Sn3La6O2 [I4/mmm] ((001) biaxial strain, ε_∥ = +2.4%, ε_⊥ = 0) was studied in r2SCAN meta-GGA, where its electronic density of states near the Fermi level (within about 0.4 eV) equals 0.509 states/eV per atom, its strain energy equals 14.02 meV atom⁻¹ and its average of the two in-plane principal stresses (tension taken as positive) equals 3.090 GPa.

Co3RuSi8 [Cmmm] (under 8 GPa) was studied in GGA-PBEsol, where its electronic density of states near the Fermi level (within about 0.4 eV) equals 0.387 states/eV per atom.

NiCoFe10 [P-1] was studied in DFT-LDA, where its electronic density of states near the Fermi level (within about 0.4 eV) equals 0.890 states/eV per atom, its spin polarization near the Fermi level equals -19.37 % and its largest atomic spin magnetic moment equals 2.564 μB.

Within AM05, Co6BSnPb [F-43m] is found to have an electronic density of states near the Fermi level (within about 0.4 eV) of 1.308 states/eV per atom, a spin polarization near the Fermi level of -22.77 % and a largest atomic spin magnetic moment of 0.348 μB.

Within GGA-PBEsol, Pt4SiGe [Pmn21] is found to have an electronic density of states near the Fermi level (within about 0.4 eV) of 0.194 states/eV per atom.

Within r2SCAN meta-GGA, Ga10Ni2NbTaTi2 [I4/mmm] is found to have an electronic density of states near the Fermi level (within about 0.4 eV) of 0.645 states/eV per atom.

Within rMS-RPBEl, BiNbTaO7F [Amm2] is found to have an electronic density of states near the Fermi level (within about 0.4 eV) of 0.150 states/eV per atom.

Within DFT-LDA, In6AgCuPd8 [I4/mmm] is found to have an electronic density of states near the Fermi level (within about 0.4 eV) of 0.354 states/eV per atom.

P9Se4S2 [P-1] was studied in r2SCAN meta-GGA, where its electronic density of states near the Fermi level (within about 0.4 eV) equals 0.223 states/eV per atom.

BiSb3S3 [R-3m] (-2% biaxial strain in the (0001) plane) was studied in HSE06+D3(BJ), where its electronic density of states near the Fermi level (within about 0.4 eV) equals 0.070 states/eV per atom.

Within DFT-LDA, Ti3W3Al2C4 [P3m1] is found to have an electronic density of states near the Fermi level (within about 0.4 eV) of 0.371 states/eV per atom.

Within HSE06 hybrid DFT, InAg6Ni3Sb [Cm] (+1% axial strain in the [010] direction) is found to have an electronic density of states near the Fermi level (within about 0.4 eV) of 0.321 states/eV per atom.

CoV11 [Immm] (+1.2% axial strain in the [001] direction) was studied in GGA-PBEsol, where its electronic density of states near the Fermi level (within about 0.4 eV) equals 1.273 states/eV per atom, its strain energy equals 0.701 meV atom⁻¹ and its tension-positive uniaxial stress equals 1.144 GPa.

Pb2Si11C [Imm2] was studied in r2SCAN meta-GGA, where its electronic density of states near the Fermi level (within about 0.4 eV) equals 0.165 states/eV per atom.

Within DFT-LDA, Cr8WTaHf2 [P-4m2] is found to have an electronic density of states near the Fermi level (within about 0.4 eV) of 0.933 states/eV per atom.

Within r2SCAN+rVV10, Ni9Nb4Ti2 [P-1] is found to have an electronic density of states near the Fermi level (within about 0.4 eV) of 0.905 states/eV per atom.

Au7Cu2In2 [Immm] was studied in GGA-PBEsol, where its electronic density of states near the Fermi level (within about 0.4 eV) equals 0.308 states/eV per atom.

Within HSE06 hybrid DFT, MnRhCoAl [P-42m] is found to have an electronic density of states near the Fermi level (within about 0.4 eV) of 0.371 states/eV per atom, a spin polarization near the Fermi level of -32.99 % and a largest atomic spin magnetic moment of 3.953 μB.

Within GAM, Ga2CoFe5 [Pbam] (-1.5% axial strain in the [100] direction) is found to have an electronic density of states near the Fermi level (within about 0.4 eV) of 0.671 states/eV per atom, a spin polarization near the Fermi level of -53.54 % and a largest atomic spin magnetic moment of 2.633 μB.

Sn4Si3 [R3m] was studied in rev-vdW-DF2, where its electronic density of states near the Fermi level (within about 0.4 eV) equals 0.122 states/eV per atom.

Within r2SCAN meta-GGA, Nb5B6 [Cmmm] (uniaxially strained by +1.5% along [010], zero transverse strain) is found to have an electronic density of states near the Fermi level (within about 0.4 eV) of 0.285 states/eV per atom, a strain energy of 3.970 meV atom⁻¹ and a tension-positive uniaxial stress of 7.835 GPa.

V2KBr6 [P-31m] (FM state) was studied in vdW-DF-cx, where its electronic density of states near the Fermi level (within about 0.4 eV) equals 0.696 states/eV per atom, its spin polarization near the Fermi level equals 100 % and its largest atomic spin magnetic moment equals 2.485 μB.

FeCo15Ni4 [P4/mmm] (at 5 GPa) was studied in GGA-PBEsol, where its electronic density of states near the Fermi level (within about 0.4 eV) equals 1.112 states/eV per atom, its spin polarization near the Fermi level equals -55.82 % and its largest atomic spin magnetic moment equals 2.414 μB.

Within GGA-PBEsol, NbRu2Al [Pm-3m] is found to have an electronic density of states near the Fermi level (within about 0.4 eV) of 0.339 states/eV per atom, a Hill-averaged shear modulus G_H of 112.2 GPa, a VRH-averaged elastic modulus E of 290.9 GPa, an energy relative to the Fm-3m ordering of 61.23 meV atom⁻¹, a Poisson's ratio (Voigt–Reuss–Hill average) of 0.296 and a polycrystalline P-wave velocity of 6.454 km/s.

Within HSE06 hybrid DFT, ZrHfSc6Mg4 [I4/mmm] (biaxially strained by +2% in the (001) plane) is found to have an electronic density of states near the Fermi level (within about 0.4 eV) of 0.736 states/eV per atom, a strain energy of 3.096 meV atom⁻¹ and an average of the two in-plane principal stresses (tension taken as positive) of 1.110 GPa.

Within r2SCAN meta-GGA, Cu4Al [P213] (+3% biaxial strain in the (001) plane, other dimensions held) (remark: doubtful) is found to have an electronic density of states near the Fermi level (within about 0.4 eV) of 0.288 states/eV per atom and a strain energy of 19.18 meV atom⁻¹.

Within HSE06 hybrid DFT, VTi3Si2N2 [P-3m1] (cell parameters taken from Ti3VAl2N2) is found to have an electronic density of states near the Fermi level (within about 0.4 eV) of 0.415 states/eV per atom.

Within GGA-PBEsol, Sn3Ta2S6Se4 [P3m1] is found to have an electronic density of states near the Fermi level (within about 0.4 eV) of 0.280 states/eV per atom.

Within r2SCAN-L, HfMoSn2S8 [C2/m] (+1.6% biaxial strain in the (001) plane, other dimensions held) is found to have an electronic density of states near the Fermi level (within about 0.4 eV) of 0.461 states/eV per atom.

CsNpAgS3 [Cmcm] (+1.2% biaxial strain in the (001) plane) was studied in LDA+SOC, where its electronic density of states near the Fermi level (within about 0.4 eV) equals 0.894 states/eV per atom, its largest atomic spin magnetic moment equals 2.638 μB and its magnitude of the largest atomic orbital magnetic moment equals 3.118 μB.

RhHfP [Pnma] (biaxially strained by +3% in the (001) plane) was studied in GGA-PBEsol (remark: doubtful), where its electronic density of states near the Fermi level (within about 0.4 eV) equals 0.249 states/eV per atom.

Mo2Sc2BC2 [P1] was studied in r2SCAN meta-GGA, where its electronic density of states near the Fermi level (within about 0.4 eV) equals 0.450 states/eV per atom.